Computed values

| Formula | Space group | Theory | Result |
|---|---|---|---|
| tetragonal Co2ZrSi2 | #139 | HSE06 hybrid DFT | elastic stiffness coefficient c33 369.4 GPa; elastic stiffness coefficient c44 139.9 GPa; isotropic Poisson ratio (VRH) 0.229; longitudinal wave velocity of the polycrystalline aggregate 7.597 km/s; speed of sound (shear waves, polycrystal) 4.502 km/s; θD from elastic constants 629.5 K |
| tetragonal YPdSb2 | #129 | DFT (PBEsol) | elastic stiffness coefficient c33 111.9 GPa; elastic stiffness coefficient c44 36.28 GPa; Γ-point frequency of the computational cell's topmost phonon branch 178.9 cm-1; isotropic Poisson ratio (VRH) 0.321; longitudinal wave velocity of the polycrystalline aggregate 3.842 km/s; speed of sound (shear waves, polycrystal) 1.975 km/s |
| Y2AgZn4Ga3 | P-4m2 | r2SCAN meta-GGA | elastic stiffness coefficient c33 146.7 GPa; elastic stiffness coefficient c44 46.34 GPa; isotropic Poisson ratio (VRH) 0.280; longitudinal wave velocity of the polycrystalline aggregate 4.656 km/s; speed of sound (shear waves, polycrystal) 2.575 km/s; θD from elastic constants 324.5 K |
| rhombohedral KZn4P3 | #166 | PBEsol+D3(BJ) | elastic stiffness coefficient c33 102.9 GPa; elastic stiffness coefficient c44 34.91 GPa; isotropic Poisson ratio (VRH) 0.244; longitudinal wave velocity of the polycrystalline aggregate 5.194 km/s; speed of sound (shear waves, polycrystal) 3.024 km/s; θD from elastic constants 376.7 K |